DFT results

Mg_3 cluster adsorbed on Cu(111), lowest form found, unreacted with the surface by r2SCAN+rVV10 (remark: this method missed its lab check) => E_b/n relative to isolated adatoms (positive = attractive) -0.05 eV, reaction energy for cluster(N) → cluster(N−1) + isolated adatom, all adsorbed 0.02 eV, E/atom above the bulk metal -0.19 eV, E_bind per atom, free-atom reference (positive = stable) 2.01 eV
iPrOH adsorbed on a free sheet of graphene, coverage 0.77 per nm², intact by r2SCAN+rVV10 => E_def,surf 0.00 eV, adsorbate deformation energy 0.00 eV, interaction term of the adsorption energy, with adsorbate and surface in their deformed geometries -0.32 eV, adsorption energy contribution from nonlocal vdW correlation -0.21 eV
interstitial F at the coincidence interface of NiAl(110) with Ru(0001), most stable interstitial site, one solute atom per 0.93 nm², matched at 8:15 surface cells, rotated by 30°, Ru strained by -0.2% and -2.2% by r²SCAN (remark: not checked against measurements; an idealized interface, with no sites tried inside the Ru) => interstitial segregation energy with respect to bulk NiAl (negative if segregation is exothermic) -0.85 eV
the gas-phase reaction Si(CH3)2(N(CH3)2)2 + HOSiH2OSiH2OH → Si(CH3)2(N(CH3)2)(OSiH2OSiH2OH) + HN(CH3)2, second reactant: a molecular model of a pair of neighbouring silanols; surface modeled: silica by ωB97X-D3(BJ) => distance between the Si and N atoms of the reacting bond in the first reactant 1.73 Å, BO_Mayer(Si–N) of the reacting bond in reactant 1 1.09, net charge on the Si atom in reactant 1 by Hirshfeld partitioning 0.43 e, H-O distance (shorter reacting bond in the second reactant) 0.96 Å, H-O Mayer bond order (shorter reacting bond in the second reactant) 0.94, H-O distance (longer reacting bond in the second reactant) 0.97 Å